DFT results

We ran PBEsol on CaCo2SnO6 [R32] and found that its formation energy is -1.57 eV per atom.

When CaF2-type AuIn2 is calculated with SevenNet-0 (machine-learned potential), the formation energy is -0.25 eV per atom. Measurements on AuIn2 (Fm-3m) find a formation enthalpy of -18 kcal/mol (298.15 K).